First-principles data

Q: What does PET-OMat-S (machine-learned potential) give for a neutral Ni vacancy in NiW (#123) (32-site supercell, μ_W at the W-rich limit)?
A: The defect formation enthalpy ΔH_f is 2.44 eV.

Task: estimate the PET-OMat-S (machine-learned potential) result for a neutral Si-on-C antisite defect in Si2CGe (#8) ((10-10) biaxial strain ε = +2% (indexed on the ordered crystal's axes), 32 atoms per cell, elemental reference states).
Answer: defect formation enthalpy ΔH_f -0.87 eV

Task: estimate the DFT-PBE result for a neutral Cr vacancy in K3NaCr2O8 (P-3m1) (28-atom cell, from the pure elements).
Answer: defect formation enthalpy ΔH_f 14.56 eV

Task: estimate the DFT-PBEsol result for a neutral As-on-Al antisite defect (next to 2 As and 2 Sb) in Al3As2Sb (#44) (30-atom cell, μ_i = μ_i(pure element)).
Answer: defect formation enthalpy ΔH_f 1.74 eV

Task: estimate the PET-OMat-S (machine-learned potential) result for a neutral Mo vacancy in MoTaC2 (#187) (36-atom cell, μ_i = μ_i(pure element)).
Answer: defect formation enthalpy ΔH_f 6.41 eV

Q: What does PET-OMat-S+D3(BJ) (machine-learned potential) give for a neutral Hf vacancy in SnHfZn2O6 (#146) (40-atom cell, μ_i = μ_i(pure element))?
A: The defect formation enthalpy ΔH_f is 16.11 eV.

Task: estimate the DFT-PBEsol result for a neutral Si-on-C antisite defect (next to 3 Si and 1 Ti) in TiSiC2 (#186) (32-atom cell, μ_i = μ_i(pure element)).
Answer: defect formation enthalpy ΔH_f 2.51 eV

Q: What does MACE-MPA-0+D3(BJ) (machine-learned potential) give for a neutral In vacancy in wolframite InTaO4 (P2/c) (24-atom cell, from the pure elements)?
A: The defect formation enthalpy ΔH_f is 9.36 eV.

Q: What does DFT-PBE give for neutral Cu in an interstitial position in Ge3Si3N8 (#174) (28-atom cell, μ_i = μ_i(pure element))?
A: The defect formation enthalpy ΔH_f is 3.77 eV.

Task: estimate the DFT-PBEsol result for a neutral O vacancy (site 4 of 6) in MoW3O12 (#75) (32-atom cell, μ_i = μ_i(pure element)).
Answer: defect formation enthalpy ΔH_f 2.90 eV

Q: What does DFT-PBE give for a neutral Si-on-Ge antisite in Si3CGe2 (I-4m2) (30-atom cell, from the pure elements) (remark: doubtful: it includes the strain energy of another functional's geometry)?
A: The defect formation enthalpy ΔH_f is -0.53 eV.

Q: What does PET-MAD-S 1.6 (machine-learned potential) give for a neutral Ge vacancy in Si4C3Ge (#215) (64-atom cell, μ_i = μ_i(pure element))?
A: The defect formation enthalpy ΔH_f is 1.40 eV.